With drift-diffusion with HSE06 capture coefficients and radiative matrix elements, we obtain for the Ca-doped Ga₁₉In₁₇N₃₆ layer with a thickness of 6 nm a log10 of the internal quantum efficiency at 10 A/cm² of 1.86 %. Calculations on the Ca-doped Ga₂₄In₁₂N₃₆ layer with a thickness of 4 nm with drift-diffusion with HSE06 capture coefficients and radiative matrix elements yield a log10 of the internal quantum efficiency at 10 A/cm² of 1.89 %. Calculations on the Sr-doped Ga₂₂In₁₄N₃₆ layer with a thickness of 4 nm with drift-diffusion with HSE06 capture coefficients and radiative matrix elements yield a log10 of the internal quantum efficiency at 10 A/cm² of 1.81 %.